DFT results

LuIn2Ga (space group #123) by DFT-PBEsol → E_f -0.41 eV/atom
ZnLiAl (space group #99) by DFT (LDA) → E_f -0.01 eV/atom
Mn2RuPtP2 (space group #31) by optB88-vdW (remark: doubtful: it includes the strain energy of another functional's geometry) → E_f -0.35 eV/atom
InSbCl3I3 (space group #143) by MACE-MPA-0+D3(BJ) (machine-learned potential) → E_f -0.97 eV/atom
PbGe2 (space group #187) by DFT-PBE → E_f 0.22 eV/atom
Ti2CrMoAl12 (space group #123) by DFT-PBE (remark: doubtful: it includes the strain energy of another functional's geometry) → E_f -0.31 eV/atom
PbSi5N8 (space group #6) by PET-MAD-S 1.6 (machine-learned potential) → E_f -0.77 eV/atom
In4Ga2Sb3As3 (space group Cm) by DFT-PBEsol → E_f -0.12 eV/atom